Simulation summary

Q: What does LAK ΔSCF on r²SCAN geometries give for a Ga atom (with a share of the trapped electrons; neighbours O at 1.91, 1.93, 1.93 and 2.32 Å; nearest metal Ga at 2.59 Å; 1.78 Å from the defect) at an O vacancy (charge 0; the missing O was bonded to 3 Ga and 1 Zn; nearest metals Ga at 1.4 Å, Ga at 1.8 Å, Ga at 2.4 Å, Zn at 2.5 Å and Ga at 3.7 Å) in amorphous In-Ga-Zn oxide (In:Ga:Zn = 1:4:1) (remark: not checked against measurements; a learned potential made the glass)?
A: The ΔBE(Ga 2p) relative to the Ga mean in the defect-free film is -0.78 eV.

Q: What does LAK ΔSCF on r²SCAN geometries give for a Ga atom (with a share of the trapped electrons; neighbours O at 1.85, 1.85 and 1.94 Å; nearest metal Ga at 2.46 Å; 1.43 Å from the defect) at an O vacancy with one H 2.2 Å away (charge -1; as H on metal; the missing O was bonded to 2 Ga and 2 Zn; the metals nearest to the vacant site are Ga at 1.4 Å, Ga at 1.6 Å, Zn at 2.1 Å, Zn at 2.6 Å and Zn at 2.7 Å) in gallium zinc oxide (amorphous, 1 Ga per 1 Zn) (remark: not checked against measurements; a learned potential made the glass; metals trap two of the electrons; without the cell's charged background, about 0.2 eV higher per unit of positive charge)?
A: The ΔBE(Ga 2p) relative to the Ga mean in the defect-free film is -0.50 eV.